DFT results

Compound; Space group; System; Functional; Remark; Result
Sc3Pt2Al; Immm; -; r²SCAN+SOC; doubtful: it includes the strain energy of another functional's geometry; formation energy -1.1 eV atom⁻¹
K2MgCl2I2; I4/mmm; neutral hydrogen interstitial defect (H_i), pure-element reservoirs, 35-atom supercell; LDA; doubtful: it includes the strain energy of another functional's geometry; defect formation enthalpy ΔH_f 2.1 eV